According to HSE06 (VASP), O2 on Ir(111), with oxygen at 1/2 ML has an activation energy for O2 dissociation of 0.45 eV and a dissociative adsorption energy of O2 of -1.20 eV.
At the a tunnelling model on r²SCAN (our DFT code, unrelaxed) level, the boron impurity occupying silicon site 1 in plane 3, surrounded by 4 Si, at an amorphous Ti0.50Si0.50 contact on silicon (sample 23) shows a log10(contact resistivity in ohm-cm²) of -9.23.
According to OrbMol (a learned potential, on PBE0 structures), the insertion of AlCl into H3Si-Cl has a precursor complex binding energy of 15.76 kJ/mol and a ΔE_r of -124.34 kJ/mol.
According to r²SCAN (VASP, relaxed), S for Ge in plane 1 (site 3, with 1 Ti, 2 Ge and 1 Si as neighbours) at a contact of amorphous Ti0.50(Si,Ge)0.50 on Si0.5Ge0.5, sample 19 has a segregation energy relative to the bulk of -2.17 eV, a change in electron Schottky barrier height of -0.499 eV and a volume change on adding the dopant of -2.77 Å^3.
According to PET-MAD (a learned potential), N hopping along C(for Si⁰)-Si³⁺-S(for O) at a rough Si(001)/SiO2 interface (entry 19: Si-Si 2.35 Å, Si-O-Si 140°) has a formation energy E_f relative to the atom in bulk crystalline Si of -1.39 eV and an E_mig of 2.25 eV.
According to r²SCAN (VASP, relaxed, spin orbit: False), the boron impurity occupying silicon site 2 in plane 2, surrounded by 4 Si, at an amorphous Hf0.50Si0.50 contact on silicon (sample 1) has a segregation energy relative to the bulk of -0.532 eV, a change in electron Schottky barrier height of 0.355 eV and a volume change on adding the dopant of -10.4 Å^3.
According to r²SCAN (VASP, relaxed, test path: True), an elementary phosphorus diffusion step along C–O–Si⁴⁺ at the interface of SiO2 with Si(110) (model A, strained by +2.2%, substitutional carbon at a Si³⁺ position, crossing bridge 19 with a Si–O–Si bond angle of 143 degrees) has a total-energy change for the migration step of 0.873 eV and an E_mig of 1.68 eV.
At the PET-MAD (a learned potential) level, a (10-13) GB in Ru with S and O interstitials at sites 1 and 3 respectively shows an E_seg per defect of -1.11 eV, an E_GB of -0.978 J/m² and an excess volume of 0.959 angstrom.
At the PET-MAD (a learned potential, unrelaxed) level, the phosphorus impurity occupying silicon site 1 in plane 4, surrounded by 4 Si, at an amorphous Ti0.50Si0.50 contact on silicon (sample 10) shows a segregation energy relative to the bulk of -0.121 eV.
At the MP2 (PySCF) level, the insertion of Al(CH3) into H3Si-SnH3 shows an energy barrier of the insertion reaction of 43.67 kJ/mol, a ΔE_r of -130.35 kJ/mol and an attacker singlet/triplet gap of 186.20 kJ/mol.
At the the mean of r²SCAN and BEEF-vdW level, oxygen on a monolayer of W on Mo(110) at -2% strain shows an adsorption energy of oxygen at a coverage of 1/4 ML of -3.99 eV, a differential O chemisorption energy (1/4 → 1/2 ML) of -3.90 eV, a differential adsorption energy of oxygen on going from 1/2 to 1 monolayer of -3.40 eV, a work function change at 1/4 ML of -0.07 eV, an out-of-plane O vibration frequency at 1/4 monolayer of 519 cm^-1 and an energy change ΔE for reversing the order of the top two layers beneath an oxygen adlayer of -0.12 eV per atom.
According to LDA (CP2K, on a learned potential's structure, transmission mesh ang: 180), the H-decorated Σ11(113) Rh GB (interstitial positions 1 and 2 occupied) has an area-specific resistance (ASR) of 0.3394 fΩ m².
At the r²SCAN (VASP, relaxed) level, the boron dopant occupying void site 1, next to 2 Co, in the amorphous Co0.50Si0.50 layer of a contact to silicon (sample 4) shows a segregation energy relative to the bulk of 0.344 eV, a change in electron Schottky barrier height of 0.111 eV and a volume change on adding the dopant of 2.69 Å^3.
According to r²SCAN (our DFT code, on a learned potential's structure, mesh ang: 32), the Ru (10-11) GB with V_Ru (loose site) has an E_seg per defect of -0.00167 eV and an E_GB of 4.08 J/m².
According to PET-MAD (a learned potential), the C-doped Ru (10-12) GB (interstitial site 1) has an E_seg per defect of -0.12 eV, an E_GB of 0.627 J/m² and an excess volume of 0.391 angstrom.
According to PET-MAD (a learned potential, unrelaxed), the Sb_Si defect at film site 1 of Si/a-Ti0.50Si0.50 interface sample 13 (coordination environment: 3 Ti, 3 Si) has a segregation energy relative to the bulk of -0.47 eV.